First-principles data

Compound & Symmetry & Case & Theory & Remark & Result \\
\hline
anatase TiO2 & I41/amd & interstitial Cu & HSE06 & further charges may be stable & zero-phonon line (ZPL) for electron capture at q = +3 2.47 eV; relaxation energy for electron capture in charge state +3 1.13 eV; E$_{em}$ (radiative e⁻ capture, initial charge +3) 1.34 eV; photoluminescence linewidth at 300 K for recombination of a conduction-band electron with the defect in charge state +3 0.74 eV \\
Au$_2$Se$_3$O$_{10}$ & Cmc2$_1$, No. 36 & Sr substitutional on Au & r²SCAN+rVV10 with HSE06 band edges & further charges may be stable & zero-phonon line (ZPL) for hole capture at q = -1 1.43 eV; Franck-Condon shift d$_{FC}$ for capture of a hole by a center of charge -1 0.38 eV; average phonon energy for hole capture in charge state -1 21 meV; Huang–Rhys factor (lower bound) for hole capture in the -1 charge state 17.8; classical activation barrier to radiationless hole capture at a centre of charge -1 0.74 eV; emission peak energy for radiative hole capture in charge state -1 1.06 eV \\
AgK$_2$Sb$_3$O$_9$ & Pn$\bar{3}$, No. 201 & W substitutional on Sb & r²SCAN with HSE06 band edges & further charges may be stable & zero-phonon line (ZPL) for hole capture at q = 0 2.28 eV; Franck-Condon shift d$_{FC}$ for capture of a hole by a center of charge 0 0.75 eV; average phonon energy for hole capture in charge state 0 82 meV; Huang–Rhys factor (lower bound) for hole capture in the 0 charge state 9.1; classical activation barrier to radiationless hole capture at a centre of charge 0 0.78 eV; emission peak energy for radiative hole capture in charge state 0 1.53 eV \\
AuNa$_2$Sb & Cmcm, No. 63 & Cr substitutional on Na & r²SCAN+rVV10 with HSE06 band edges & - & zero-phonon line (ZPL) for electron capture at q = +1 0.44 eV; relaxation energy for electron capture in charge state +1 0.14 eV; ⟨ħω⟩ (e⁻ capture, initial q = +1) 11 meV; lower bound on the HR factor for electron capture at charge +1 12.7; classical electron capture barrier for charge state +1 0.15 eV; E$_{em}$ (radiative e⁻ capture, initial charge +1) 0.30 eV \\
ordered Hf$_{0.75}$Ti$_{0.25}$O$_2$ & P$\bar{1}$, No. 2 & Nb substitutional on Ti & HSE06 & further charges may be stable & zero-phonon line (ZPL) for hole capture at q = 0 3.60 eV; Franck-Condon shift d$_{FC}$ for capture of a hole by a center of charge 0 0.87 eV; average phonon energy for hole capture in charge state 0 83 meV; Huang–Rhys factor (lower bound) for hole capture in the 0 charge state 10.5; classical activation barrier to radiationless hole capture at a centre of charge 0 2.13 eV; emission peak energy for radiative hole capture in charge state 0 2.73 eV \\
chalcopyrite ZnSiP$_2$ & - & P interstitial & r²SCAN with HSE06 band edges & - & zero-phonon line (ZPL) for electron capture at q = +1 1.04 eV; relaxation energy for electron capture in charge state +1 0.81 eV \\
NaKS & Pnma, No. 62 & Na vacancy & r²SCAN with HSE06 band edges & further charges may be stable & zero-phonon line (ZPL) for electron capture at q = 0 2.61 eV; relaxation energy for electron capture in charge state 0 0.60 eV; ⟨ħω⟩ (e⁻ capture, initial q = 0) 24 meV; lower bound on the HR factor for electron capture at charge 0 25.1; classical electron capture barrier for charge state 0 1.69 eV; E$_{em}$ (radiative e⁻ capture, initial charge 0) 2.01 eV \\
CuCaN & P4$_2$/mmc, No. 131 & Si substitutional on N & r²SCAN with HSE06 band edges & further charges may be stable & zero-phonon line (ZPL) for hole capture at q = -1 1.09 eV; Franck-Condon shift d$_{FC}$ for capture of a hole by a center of charge -1 0.15 eV; emission peak energy for radiative hole capture in charge state -1 0.94 eV; emission bandwidth at 300 K for hole capture by a center of charge -1 0.21 eV \\